Computed values

wurtz-stannite copper zinc silicon sulfide, +2.25% strain applied along the [001] axis by AM05 → strain energy E$_{s}$ 3.918 meV atom⁻¹, axial stress under uniaxial loading (tensile positive) 3.111 GPa
Na$_{2}$Pb$_{2}$S$_{3}$ (space group C2/m), +0.75% strain applied along the [001] axis by r2SCAN+rVV10+SOC → strain energy E$_{s}$ 0.124 meV atom⁻¹, axial stress under uniaxial loading (tensile positive) 0.190 GPa
Pt8NiPd (space group P4/m), +1.6% biaxial strain in the (001) plane, other dimensions held by HSE (remark: doubtful) → strain energy E$_{s}$ 11.93 meV atom⁻¹, mean in-plane stress σ$_{∥}$ (positive = tensile) 7.586 GPa
ordered Sc$_{0.5}$In$_{0.25}$Ga$_{0.25}$N (space group Amm2), -1.2% strain applied along the [100] axis by r²SCAN → strain energy E$_{s}$ 1.119 meV atom⁻¹, axial stress under uniaxial loading (tensile positive) -2.051 GPa